compound; space group; case; functional; modulus of rigidity at low strain [GPa]
cobalt aluminide (CoAl); Pm-3m, no. 221; fully relaxed (001)[100] shear deformation; r²SCAN; 165
trinickel aluminide (Ni3Al); Pm-3m, no. 221; Cu₃Au-type, simple shear on the (111) plane in the [11-2] direction, other stress components relaxed; PBEsol; 67
RuO2; P42/mnm; rutile-type structure, in shear on (010) along [001], other stresses relaxed; r²SCAN; 123
gallium(III) nitride (GaN); F-43m, no. 216; fully relaxed (111)[11-2] shear deformation; r²SCAN; 81
beryllium selenide (BeSe); F-43m, no. 216; fully relaxed (111)[1-10] shear deformation; r²SCAN; 47
scandium mononitride (ScN); Fm-3m, no. 225; fully relaxed (001)[110] shear deformation; r²SCAN; 180